Calculations on Sc<sub>6</sub>NiTe<sub>2</sub>(0001) surface [P-62m] (Sc<sub>3</sub>Te<sub>2</sub> termination above Sc<sub>3</sub>Ni) with DFT (r2SCAN) yield a vacuum work function of 3.37 eV.

Calculations on a Ga–C defect pair (Ga<sub>Si</sub>–C<sub>Si</sub>) in Si with hybrid DFT (HSE06) yield an E<sub>b</sub> (isolated defects minus complex) for (C<sub>Si</sub>-Ga<sub>Si</sub>)<sup>-</sup> formed from C<sub>Si</sub><sup>0</sup> + Ga<sub>Si</sub><sup>-</sup> of 0.36 eV.

With r2SCAN+rVV10, we obtain for BiSb<sub>2</sub>Te<sub>3</sub>(0001) surface [P-3m1] (Te termination above Bi) an energy per unit area to cleave the crystal of 19.8 meV Å⁻² and a tensile surface stress τ averaged over in-plane directions of 0.2 N/m.

Calculations on a S vacancy (V<sub>S</sub>) in MgS [R3m] (at (0, 0, 0.31) on Wyckoff site 3a, growth optimized to form this defect) with r2SCAN with HSE06 band edges yield a formation energy (E<sub>F</sub> = E<sub>g</sub>/2) of 1.18 eV.

Calculations on a native As interstitial (As<sub>i</sub>) in scheelite-type LaAsO<sub>4</sub> with r2SCAN with HSE06 band edges yield an E(4+/5+) - E<sub>VBM</sub> of 1.03 eV, an E<sub>CBM</sub> - E(4+/5+) of 5.24 eV, an E(3+/4+) - E<sub>VBM</sub> of 1.23 eV, an E<sub>CBM</sub> - E(3+/4+) of 5.05 eV, an E(+/3+) - E<sub>VBM</sub> of 2.81 eV and an E<sub>CBM</sub> - E(+/3+) of 3.47 eV.

Calculations on a neutral Ag vacancy (V<sub>Ag</sub>) in YAgSn [P6<sub>3</sub>mc] (Ag-rich regime) with DFT (r2SCAN) yield a defect formation energy of 0.81 eV.

With hybrid DFT (HSE06), we obtain for Ge on Zr's site next to Y on Zr's site in monoclinic ZrO2 [P21/c] (remark: the host may rearrange around Ge_Zr–Y_Zr(+1); shallow levels aren't counted) a highest thermodynamically stable charge state of 1 e.

With DFT (r2SCAN), we obtain for LN-type ZnTiO<sub>3</sub>(11-20) surface (2 O termination above O) a specific surface energy of 1.36 J m-2.